HSE06 on r²SCAN geometries gives an O atom (bonded to 3 In and 1 Zn; 2.43 Å from the defect) at an O vacancy (charge 0; the missing O was bonded to 1 In and 3 Zn; nearest metals In at 1.5 Å, Zn at 2.0 Å, Zn at 2.1 Å, Zn at 2.2 Å and Ga at 3.9 Å) in InGaZnO4 with an amorphous structure (remark: such values missed their lab check; a learned potential made the glass) a ¹⁷O C_Q of -2.39 MHz.